{"formula": "Mg₁₀FeO₁₁ (magnesium iron oxide)", "sg": "P1̄, no. 2", "xc": "r2SCAN+U", "elastic shear modulus [GPa]": 126, "Young's modulus [GPa]": 302, "lateral contraction ratio ν": 0.20, "calculated density [g/cc]": 3.82, "bulk modulus of elasticity [GPa]": 168, "universal elastic anisotropy index": 0.11}
{"formula": "intermetallic Ba₃Pd₄Zn₂In₂", "sg": "P3̄m1, no. 164", "xc": "r²SCAN", "elastic shear modulus [GPa]": 13.8, "Young's modulus [GPa]": 37.6, "lateral contraction ratio ν": 0.37, "calculated density [g/cc]": 6.75, "bulk modulus of elasticity [GPa]": 45.7, "universal elastic anisotropy index": 0.54}
{"formula": "Hf₂TaInC₂ (hafnium tantalum indium carbide)", "sg": "P6₃/mmc, no. 194", "xc": "r²SCAN", "elastic shear modulus [GPa]": 121, "Young's modulus [GPa]": 295, "lateral contraction ratio ν": 0.22, "calculated density [g/cc]": 12.3, "bulk modulus of elasticity [GPa]": 173, "universal elastic anisotropy index": 0.05}
{"formula": "intermetallic Sr₃Cu₂Au₄", "sg": "C2/m, no. 12", "xc": "r²SCAN", "elastic shear modulus [GPa]": 22.2, "Young's modulus [GPa]": 59.1, "lateral contraction ratio ν": 0.33, "calculated density [g/cc]": 8.92, "bulk modulus of elasticity [GPa]": 52.9, "universal elastic anisotropy index": 0.41}